Computed values

Zr2Cu2SnSiAs2 (P-4m2); DFT (r2SCAN); average Bader charge of Zr: 1.56 e; average Bader charge of Cu: 0.10 e; average Bader charge of Sn: -0.35 e; average Bader charge of Si: -0.75 e; average Bader charge of As: -1.11 e
intermetallic Ca3MgNi14 (#160); DFT (r2SCAN); average Bader charge of Ca: 1.32 e; average Bader charge of Mg: 1.56 e; average Bader charge of Ni: -0.39 e
cesium sodium silver arsenide (Cs3NaAg2As2) (#6); r²SCAN+rVV10; average Bader charge of Cs: 0.68 e; average Bader charge of Na: 0.80 e; average Bader charge of Ag: -0.23 e; average Bader charge of As: -1.19 e
NaBCl4 (#121); DFT (r2SCAN); average Bader charge of Na: 0.91 e; average Bader charge of B: 2.04 e; average Bader charge of Cl: -0.74 e
sodium lithium iron iodide (NaLiFeI5) (#15); r²SCAN+U+rVV10; average Bader charge of Na: 0.89 e; average Bader charge of Li: 0.91 e; average Bader charge of Fe: 1.13 e; average Bader charge of I: -0.59 e
tungsten nickel antimonide (WNi6Sb) (#25); DFT (r2SCAN); average Bader charge of W: 0.79 e; average Bader charge of Ni: -0.19 e; average Bader charge of Sb: 0.38 e
scandium magnesium zirconium nitride (ScMgZr2N) (#123); DFT (r2SCAN); average Bader charge of Sc: 1.26 e; average Bader charge of Mg: 1.34 e; average Bader charge of Zr: -0.21 e; average Bader charge of N: -2.17 e
vacancy-ordered double perovskite Cs2SnCl6 (Fm-3m); r²SCAN+rVV10; average Bader charge of Cs: 0.88 e; average Bader charge of Sn: 2.13 e; average Bader charge of Cl: -0.65 e